DFT results

With HISS, we obtain for WO2 (space group R3m) a theoretical VBM–CBM gap of 1.87 eV.